Calculated properties

the gas-phase dissociative ionization e⁻ + Hf(NMe2)(OMe) → Hf(OMe) + NMe2⁺ + 2 e⁻ was studied in PBE0-D3(BJ)//ωB97X-D3(BJ) (remark: not checked against measurements; a ground state's spin is unsure; the ion is taken intact, though it has a lower isomer), where its E_th (thermochemical, 0 K) equals 12.45 eV. the gas-phase dissociative ionization e⁻ + GeCl3(acac) → GeCl3⁺ + acac + 2 e⁻ (acac: acetylacetonato) was studied in ωB97M-V//ωB97X-D3(BJ) (remark: not checked against measurements), where its E_th (thermochemical, 0 K) equals 11.46 eV. the gas-phase dissociative electron attachment e⁻ + isoprene → CH3C(CH2)CHCH⁻ + H (parent molecule: 2-methyl-1,3-butadiene) was studied in PBE0-D3(BJ)//ωB97X-D3(BJ) (remark: not checked against measurements), where its E_th (thermochemical, 0 K) equals 3.63 eV. Within ωB97M-V//ωB97X-D3(BJ), the reaction TiCl4(OH2)(g) + e⁻ → TiCl4⁻(g) + H2O⁺(g) + e⁻ (remark: not checked against measurements) is found to have an E_th (thermochemical, 0 K) of 9.69 eV. Within PBE0-D3(BJ)//ωB97X-D3(BJ), dissociative electron ionisation of an isolated S(NH2)2 molecule into H2NS⁺, neutral NH2 and 2 outgoing electrons (remark: not checked against measurements) is found to have an E_th (thermochemical, 0 K) of 11.35 eV. Within CCSD(T)//ωB97X-D3(BJ), the gas-phase dissociative electron attachment e⁻ + LaCl3(AsH3) → LaCl3⁻ + AsH3 (remark: not checked against measurements) is found to have an E_th (thermochemical, 0 K) of -0.94 eV. the gas-phase ion-pair formation e⁻ + LaCl2(OMe) → LaCl2⁺ + OCH3⁻ + e⁻ was studied in PBE0-D3(BJ)//ωB97X-D3(BJ) (remark: not checked against measurements), where its E_th (thermochemical, 0 K) equals 9.33 eV. the process AgCl(g) + e⁻ → Ag(g) + Cl⁺(g) + 2e⁻ was studied in CCSD(T)//ωB97X-D3(BJ) (remark: not checked against measurements), where its E_th (thermochemical, 0 K) equals 16.03 eV. the gas-phase dissociative electron attachment e⁻ + Ta(NtBu)F3 → TaF3⁻ + NtBu was studied in ωB97M-V//ωB97X-D3(BJ) (remark: not checked against measurements), where its E_th (thermochemical, 0 K) equals 5.02 eV. Within CCSD(T)//ωB97X-D3(BJ), the gas-phase dissociative ionization e⁻ + SnH3(OiPr) → SnH2(OiPr) + H⁺ + 2 e⁻ (remark: not checked against measurements) is found to have an E_th (thermochemical, 0 K) of 16.75 eV. the gas-phase EI fragmentation SnF2I + e⁻ → [SnF2]⁺ + I + 2e⁻ was studied in ωB97M-V//ωB97X-D3(BJ) (remark: not checked against measurements), where its E_th (thermochemical, 0 K) equals 11.50 eV. Within B2GP-PLYP-D3(BJ)//ωB97X-D3(BJ), the gas-phase ion-pair formation e⁻ + HfH(NMe2)3 → HfH(NMe2)2⁺ + NMe2⁻ + e⁻ (remark: not checked against measurements) is found to have an E_th (thermochemical, 0 K) of 9.59 eV. Within ωB97M-V//ωB97X-D3(BJ), the gas-phase dissociative ionization e⁻ + nPrCOOH → CH2C(O)OH⁺ (rearranged) + C2H5 + 2 e⁻ (parent molecule: butyric acid) is found to have an E_th (thermochemical, 0 K) of 11.77 eV. the gas-phase EI fragmentation CH3CF2CH3 + e⁻ → [CH3CFCH3]⁺ + F + 2e⁻ (parent molecule: 2,2-difluoropropane) was studied in B2GP-PLYP-D3(BJ)//ωB97X-D3(BJ) (remark: this method's mean absolute error is over its lab check's limit), where its E_th (thermochemical, 0 K) equals 12.20 eV. Within PBE0-D3(BJ)//ωB97X-D3(BJ), the gas-phase dissociative ionization e⁻ + Ti(NH2)(NMe2)2 → Ti(NH2)(NMe2)⁺ + NMe2 + 2 e⁻ (remark: not checked against measurements) is found to have an E_th (thermochemical, 0 K) of 9.45 eV. dissociative electron attachment to gas-phase CF3CH2OCF2CHF2 forming CF3CH2⁻ and CHF2CF2O (parent molecule: 1,1,2,2-tetrafluoroethyl 2,2,2-trifluoroethyl ether) was studied in PBE0-D3(BJ)//ωB97X-D3(BJ) (remark: not checked against measurements), where its E_th (thermochemical, 0 K) equals 2.39 eV. Within PBE0-D3(BJ)//ωB97X-D3(BJ), the gas-phase DEA channel RhH(CO)2 + e⁻ → RhH(CO)⁻ + CO (remark: not checked against measurements) is found to have an E_th (thermochemical, 0 K) of 0.51 eV. the gas-phase dissociative electron attachment e⁻ + IrHF → IrF + H⁻ was studied in B2GP-PLYP-D3(BJ)//ωB97X-D3(BJ) (remark: not checked against measurements; includes a large, rough spin-orbit shift; a ground state's spin is unsure), where its E_th (thermochemical, 0 K) equals 2.31 eV. Within r²SCAN-D4//ωB97X-D3(BJ), the gas-phase dissociative electron attachment e⁻ + Te(tBu) → Te + tBu⁻ (remark: not checked against measurements) is found to have an E_th (thermochemical, 0 K) of 2.04 eV. the gas-phase dissociative electron attachment e⁻ + MoCp2H2 → MoCpH2 + Cp⁻ was studied in r²SCAN-D4//ωB97X-D3(BJ) (remark: not checked against measurements), where its E_th (thermochemical, 0 K) equals 3.08 eV. F⁻ formation from gaseous TiF3(OH) by electron-induced ion-pair dissociation, leaving TiF2(OH)⁺ was studied in r²SCAN-D4//ωB97X-D3(BJ) (remark: not checked against measurements), where its E_th (thermochemical, 0 K) equals 11.06 eV. F⁻ formation from gaseous AlHF2 by electron-induced ion-pair dissociation, leaving AlHF⁺ was studied in PBE0-D3(BJ)//ωB97X-D3(BJ) (remark: not checked against measurements), where its E_th (thermochemical, 0 K) equals 11.14 eV. Within r²SCAN-D4//ωB97X-D3(BJ), the gas-phase ion-pair formation e⁻ + ZrCp(NH2)3 → Zr(NH2)3⁺ + Cp⁻ + e⁻ (remark: not checked against measurements) is found to have an E_th (thermochemical, 0 K) of 7.94 eV. Within B2GP-PLYP-D3(BJ)//ωB97X-D3(BJ), the gas-phase ion-pair formation e⁻ + Rh(acac)(chd) → Rh(chd)⁺ + acac⁻ + e⁻ (acac: acetylacetonato, chd: 1,3-cyclohexadiene) (remark: not checked against measurements) is found to have an E_th (thermochemical, 0 K) of 7.64 eV. Within B2GP-PLYP-D3(BJ)//ωB97X-D3(BJ), the dissociative attachment process e + RhCl(PF3)2 → Cl⁻ + Rh(PF3)2 in the gas phase (remark: not checked against measurements) is found to have an E_th (thermochemical, 0 K) of 0.19 eV. the gas-phase dissociative electron attachment e⁻ + Nb(NMe2)2 → Nb(NMe2)⁻ + NMe2 was studied in ωB97M-V//ωB97X-D3(BJ) (remark: not checked against measurements), where its E_th (thermochemical, 0 K) equals 2.94 eV. Within r²SCAN-D4//ωB97X-D3(BJ), dissociative electron ionisation of an isolated SeO(OH)2 molecule into SeO(OH)⁺, neutral OH and 2 outgoing electrons (remark: not checked against measurements) is found to have an E_th (thermochemical, 0 K) of 11.81 eV. dissociative electron attachment to gas-phase InBr3(CO) yielding InBr2(CO)⁻ + Br was studied in PBE0-D3(BJ)//ωB97X-D3(BJ) (remark: not checked against measurements), where its E_th (thermochemical, 0 K) equals 0.08 eV. Within r²SCAN-D4//ωB97X-D3(BJ), non-resonant production of the Os⁺/F⁻ ion pair by electron impact on gaseous OsF (remark: not checked against measurements; includes a large, rough spin-orbit shift) is found to have an E_th (thermochemical, 0 K) of 9.76 eV. Within ωB97M-V//ωB97X-D3(BJ), the dissociative attachment process e + Al(SiH3)Cl2 → Cl⁻ + Al(SiH3)Cl in the gas phase (remark: not checked against measurements) is found to have an E_th (thermochemical, 0 K) of 1.45 eV. Within ωB97M-V//ωB97X-D3(BJ), the gas-phase dissociative electron attachment e⁻ + ZnEt(nPr) → ZnEt + nPr⁻ (remark: not checked against measurements) is found to have an E_th (thermochemical, 0 K) of 2.93 eV. the gas-phase dissociative ionization e⁻ + MoO2Cl(OMe) → MoOCl(OMe) + O⁺ + 2 e⁻ was studied in B2GP-PLYP-D3(BJ)//ωB97X-D3(BJ) (remark: not checked against measurements), where its E_th (thermochemical, 0 K) equals 20.28 eV.